DFT results

crystal & symmetry & theory & remark & energy of formation [eV per atom] \\
\hline
ordered ScHf$_{1.5}$Zr$_{1.5}$N$_4$ & Fmmm, no. 69 & rev-vdW-DF2 & doubtful: it includes the strain energy of another functional's geometry & -2.05 \\
Mo2GeSi3 & P4mm & MACE-MPA-0 (machine-learned potential) & - & -0.41 \\
LiTi$_3$Co$_8$Si$_4$ & Pm-3m, no. 221 & OFR2 & doubtful: it includes the strain energy of another functional's geometry & -0.63 \\
Li2ZrF6 & P-31m & PET-MAD-S 1.6 (machine-learned potential) & - & -3.71 \\
CaPdAgSi$_2$ & I-4m2, no. 119 & r2SCAN+D3(BJ) & - & -0.55 \\
Ta$_4$IrCo & P4/mcc, no. 124 & r2SCAN-L & doubtful: it includes the strain energy of another functional's geometry & -0.30 \\
La$_4$B$_2$O$_4$N & Cm, no. 8 & TPSS & doubtful: it includes the strain energy of another functional's geometry & -2.24 \\
Sc$_2$CF$_2$ & R-3m, no. 166 & vdW-DF2 & doubtful: it includes the strain energy of another functional's geometry & -2.76 \\
ordered Rb$_{0.5}$K$_{0.5}$ZnP & P-3m1, no. 164 & r2SCAN+rVV10 & - & -0.56 \\
ScRhPtIn & I-4m2 & r2SCAN+D3(BJ)-ATM & doubtful: it includes the strain energy of another functional's geometry & -1.00 \\
HfMnAu$_4$ & P4/mmm, no. 123 & SevenNet-0 (machine-learned potential) & - & -0.35 \\
Ti$_2$Mo$_3$Si$_4$ & P2$_1$/c, no. 14 & HSE06 & doubtful: it includes the strain energy of another functional's geometry & -0.60 \\
Cd$_3$Hg$_3$S$_4$Se$_2$ & P1, no. 1 & PBEsol & - & -0.42 \\
BeCu$_3$S$_4$ & P-43m, no. 215 & HSE06 & doubtful: it includes the strain energy of another functional's geometry & -0.35 \\
Ba2PtSi & R3m & r2SCAN-L & doubtful: it includes the strain energy of another functional's geometry & -0.71 \\
wurtzite-derived Mg2SbN3 & Cmc21 & PET-OMat-S (machine-learned potential) & - & -0.42 \\